Computed values

Task: estimate the hybrid DFT (HSE06) result for Mn substituting for Ge (site 1 of 2) in Ge (space group P43212) (1 in 48).
Answer: net spin magnetic moment per cell 3 Bohr magnetons and maximum site-projected spin moment 4.099 Bohr magnetons

Q: What does DFT-PBEsol give for the neutral point defect Biᵢ in FeBi₂F₈ (space group C2/m) (33-atom supercell)?
A: The net spin magnetic moment per cell is 13 Bohr magnetons and the maximum site-projected spin moment is 3.621 Bohr magnetons.

Task: estimate the DFT (r2SCAN) result for the point defect Fe_Ir in IrAg₂Zn₅ (space group C2/m) (substitution level 1/4) (remark: doubtful).
Answer: net spin magnetic moment per cell 2.478 Bohr magnetons

Q: What does DFT-PBEsol give for the neutral point defect V_Ca in BaCaCuBiO₅ (space group P4mm) (36-atom supercell) (remark: doubtful)?
A: The net spin magnetic moment per cell is 0.000 Bohr magnetons and the maximum site-projected spin moment is 0.000 Bohr magnetons.